Calculated properties

DD-RSH-CAM predicts that a Nb-for-Ge substitution in ordered GeSe₀.₂₅S₀.₇₅ (P1̄) (ordered-alloy cell, site 2i, S coordination number 3, mean interatomic distance to these S atoms 2.44 Å) has a nearest-neighbor Nb-S distance (charge state +2) of 2.46 Å, an off-center displacement of Nb (charge state +2) of 0.45 Å, a nearest-neighbor Nb-S distance (charge state +1) of 2.49 Å, an off-center displacement of Nb (charge state +1) of 0.54 Å, a nearest-neighbor Nb-S distance (charge state 0) of 2.52 Å and an off-center displacement of Nb (charge state 0) of 0.77 Å.